Calculated properties

Pd6Cu2B [Fm-3m] by DFT-r2SCAN => average volume per atom 13.9 Å3/atom
Sr₂AuP [R3m, No. 160], with the lattice vectors of Ba₂AuP by LC-ωPBE+SOC => calculated direct band gap 5.381 eV, Voigt–Reuss–Hill shear modulus 5.64 GPa, Young's modulus (Voigt–Reuss–Hill average) 14.93 GPa, elastic constant C11 41.77 GPa, elastic constant C12 11.06 GPa, elastic constant C13 0.69 GPa
Sr₂MnNbO₆ [I4/m, No. 87] by DFT (LDA) (remark: doubtful: it includes the strain energy of another functional's geometry) => heat of formation -3.08 eV per atom
Mg₄Ta₄FeRu₃Ni₄ [P4̄3m, No. 215] by r2SCAN+rVV10 => calculated Eg 0.00 eV
Hf₂MnPt₉ [P4/mmm, No. 123] by DFT-r2SCAN => average volume per atom 15.7 Å3/atom
IrCo₂AgAl₄ [R3̄m, No. 166] by MACE-MPA-0 (machine-learned potential) => wavenumber of the lowest-lying optical phonon at the Brillouin zone centre (negative if imaginary) 78.67 cm⁻¹
Sr₂Ta₂O₇ [Cmc2₁, No. 36] by DFT-HSE06 => calculated direct band gap 4.400 eV [measured: Sr2Ta2O7 (Cmcm): band gap 4.5 eV]
KFeHf2O6 [Amm2] by PET-OMat-S (machine-learned potential) (remark: not the ground state) => wavenumber of the lowest-lying optical phonon at the Brillouin zone centre (negative if imaginary) 52.51 cm⁻¹
Pb₂ZnS₂Se [Cmc2₁, No. 36] by DFT-HSE06 => calculated Eg 1.61 eV
Nb₄Ru₅Pt [C2/m, No. 12] by PET-MAD-S 1.6 (machine-learned potential) => average volume per atom 15.6 Å3/atom
Pt₉AuSn₂ [P4/mmm, No. 123] by DFT-HSE06 => K0 227 GPa
Ti3MoCu4 [R-3m] by DFT-r2SCAN => calculated Eg 0.00 eV
CrFe₃Se₄ [P4̄3m, No. 215] by MACE-MPA-0 (machine-learned potential) => wavenumber of the lowest-lying optical phonon at the Brillouin zone centre (negative if imaginary) 49.62 cm⁻¹
WNi4Al [F-43m] by DFT-PBEsol => heat of formation -0.11 eV per atom
TiPt₂CoGe₂ [P6̄m2, No. 187] by BLYP => density of states N(E) averaged over approximately EF ± 0.2 eV 0.933 states/eV per atom, spin polarisation of the electronic states near the Fermi level -10.31 %, largest single-site spin moment (m_max) 0.462 μ_B
Cd5PbS3Se3 [P3m1] by DFT-r2SCAN => electron effective mass 0.25 m_0
RePt₂ [I4₁/amd, No. 141] by OFR2 (remark: doubtful: it includes the strain energy of another functional's geometry) => heat of formation -0.03 eV per atom
Sc₃Co₄Zn [R3̄m, No. 166] by PET-OMat-S (machine-learned potential) => K0 123 GPa
Zr3Pd4In2 [P-3m1], at 9 GPa by DFT-PBEsol => density of states N(E) averaged over approximately EF ± 0.2 eV 0.508 states/eV per atom
LaCoGa₆ [P4/mmm, No. 123] by DFT-HSE06 (remark: without LO-TO splitting) => maximum zone-center phonon frequency (no LO-TO splitting) 262 cm⁻¹
Al₂SSeTe [Cm, No. 8], with the lattice vectors of Ga₂SSeTe by SevenNet-l3i5 (machine-learned potential) => Voigt–Reuss–Hill shear modulus 15.29 GPa, Young's modulus (Voigt–Reuss–Hill average) 37.47 GPa, Poisson's ratio (Voigt–Reuss–Hill average) 0.225, longitudinal acoustic velocity (polycrystalline average) 3.517 km s⁻¹, polycrystalline transverse sound velocity 2.095 km s⁻¹, Debye temperature from elastic constants 227.7 K
Co₇Pd₂ [P6̄2m, No. 189] by DFT-r2SCAN => magnetic moment per atom 1.54 μB per atom
Sn3Si3C4Ge2 [P3m1], at 4 GPa by r2SCAN+rVV10 => density of states N(E) averaged over approximately EF ± 0.4 eV 0.125 states/eV per atom
ZrCrSe₄ [P2/m, No. 10] by PBEsol+DMFT => maximum long-time d-shell magnetic moment in the paramagnetic phase 2.908 μ_B, maximum equal-time d-shell moment 3.211 μ_B